Calculated properties

We ran GGA-PBEsol on a neutral ytterbium vacancy (V_Yb) in C2NiYb (Amm2) (32 atoms/cell) (remark: 4f moments left out) and found that its density of states within about 0.4 eV of the Fermi level is 0.344 states/eV per atom, its net spin moment of the cell is 0.000 μB and its largest spin moment on one atom is 0.000 μB.